crystal & symmetry & method & remark & Hf$_{2}$V$_{2}$C$_{3}$N–Zr$_{2}$V$_{2}$C$_{3}$N mixing energy (R-3m endmembers as reference) [meV/atom] \\
\hline
HfZr3V4C6N2 & Pm & r2SCAN+SOC & doubtful: it includes the strain energy of another functional's geometry & 0.368 \\
HfZrV2C3N & P2/m & OFR2 & doubtful: it includes the strain energy of another functional's geometry & 0.983 \\